[hybrid DFT (HSE06)] rhombohedral PdPtSi4 (#166) (remark: doubtful: it includes the strain energy of another functional's geometry): formation energy = -0.4 eV/atom
[DFT (r2SCAN)] orthorhombic In2AlPdRh2Zr3 (#38): formation energy = -0.8 eV/atom